DFT results

In2Ga3N5 (space group R3m) was studied in PBEsol, where its Debye temperature ΘD from the average sound velocity equals 475.5 K. Within PBE, ScGa2AlO6 (space group Cm) (-0.75% biaxial strain in the (100) plane) (remark: doubtful) is found to have a hole eff. mass (directional harmonic avg.) of 2.356 m_e. Li3LaPSb (space group P3m1) was studied in PBE, where its volume per atom equals 20.5 Å³ per atom. NiAs-type chromium monotelluride (AFM stacking of FM (0001) layers) was studied in PBE, where its maximum local spin moment equals 3.317 Bohr magnetons. Experimentally, CrTe (NiAs type, P63/mmc) has an ordered moment of 2.45 μB (for Cr). Within r2SCAN, HfTiIr2Si4 (space group Pm) (external pressure of 1.5 GPa) is found to have a near-Fermi-level density of states (DOS, window half-width ≈ 0.2 eV) of 0.491 states/eV per atom. Within rev-vdW-DF2, CdSnS2 (space group R3m) is found to have a theoretical energy band gap of 0.81 eV. Within PBEsol, high quartz (silica) (strained +2.4% in shear between [0001] and [11-20]) (remark: doubtful) is found to have a hole eff. mass (directional harmonic avg.) of 2.362 m_e. Within rev-vdW-DF2, CrAlO2Cl2 (space group Pmm2) (under uniaxial strain of +3% in the [010] direction, other dimensions fixed) is found to have a total magnetic moment per atom of 0.50 μB per atom.